First-principles data

Calculations on the 96 O atoms in amorphous InGaZnO4 of low density (5.53 g/cm³) (defect-free, quenched sample 7) with HSE06 on r²SCAN geometries (remark: such values missed their lab check; a learned potential made the glass) yield a mean size of the quadrupole coupling C_Q of ¹⁷O (over all) of 3.99 MHz, a mean size of the quadrupole coupling C_Q of ¹⁷O (over the 53 bonded to 3 metals) of 5.03 MHz and a mean size of the quadrupole coupling C_Q of ¹⁷O (over the 42 bonded to 4 metals) of 2.64 MHz.
Calculations on MgCp2 adsorbed on amorphous SiO2 with 4.1 OH per nm² (coverage 0.69 × 10¹⁴ cm⁻², molecular state) with ωB97M-V//r²SCAN+rVV10 (remark: the same calculation in r2SCAN+rVV10 missed its lab check; partly dissociated, with a bond stretched by over 18%; one small patch, and a learned potential made the glass; the surface is metastable, as it has a lower form) yield an adsorption energy (negative if bound) of -0.90 eV.